Computed values

We ran r²SCAN on Li3Tb2SbS6 (C2/m) and found that its energy offset between the first and second valence bands is 0.94 eV.